Computed values

CdAl$_4$As$_4$Se [R3m]
functional: DFT-r2SCAN
high-frequency dielectric constant: 7.94
ionic dielectric constant: 2.38
refractive index (RI): 2.82
Δn: 0.049
optical reflectivity at photon energies below E$_g$: 0.227
optical polarizability: 39.7 Å³ per formula unit